Simulation summary

tetragonal Ag1 Ga5 S8 (P-42m) | strained cells' stresses (r²SCAN) | longitudinal modulus C_L as entered in AMSET 75 GPa